PBE0 predicts that rock-salt lead telluride has a calculated band gap of 1.80 eV. Experimentally, it has a band gap of 0.31 eV (direct).
DFT-HSE06 predicts that Sn₃P₂Se₆ (P-3) (on the lattice of Sn3As2Se6) has a calculated band gap of 0.43 eV.